DFT results

Calculations on the reaction HCHO* → CH2* + O* on Ru(0001) precovered with 1.3 hfac per nm² (1.59 nm² cell, hfac: hexafluoroacetylacetonate) with harmonic transition-state theory on rev-vdW-DF2 (remark: this method missed its lab check on clean surfaces' barriers; any barrier to entering the layer is left out) yield a log₁₀ of the reaction probability per gas-surface collision at 300 °C, without blocking by the layer of 0.0.